Calculated properties

Crystal, Space group, System, Theory, Remark, Result, measured
VCo₃Al₂ intermetallic, P4/mmm, -, DFT (LDA), -, average DOS within approximately ±0.2 eV of the Fermi level 1.149 states/eV per atom; spin polarization P close to the Fermi level 15.17 %; largest local magnetic moment (spin contribution) 0.390 μ_B, -
CoMn₂Pd₃Ti₃Zr₃, Cmm2, -, DFT-PBEsol, doubtful: it relaxed to a cell whose proportions differ from the given one's by over 8%, polycrystalline longitudinal elastic wave velocity vl 5.225 km s⁻¹; polycrystalline transverse sound velocity 2.283 km s⁻¹; Debye temperature from elastic constants 309.6 K, -
GaN (gallium nitride), R3m, -0.8% biaxial strain in the (0001) plane, DFT-PBEsol, -, lowest optical phonon frequency at Γ (imaginary shown as negative) 86.49 cm-1; mean high-frequency relative permittivity 5.913; orientationally averaged refractive index in the long-wavelength limit 2.432; birefringence (ne − no) 0.032, "unstrained GaN (P63mc): electronic permittivity = 5.5; unstrained GaN (wurtzite, P63mc): refractive index = 2.5 (298 K, near band gap energy)"
ScTlSnBr₆ (scandium thallium tin bromide), P312, "+1.5% uniaxial strain along [1-100], other dimensions held", DFT-r2SCAN, without LO-TO splitting, highest optical phonon frequency at Γ 224 cm-1, -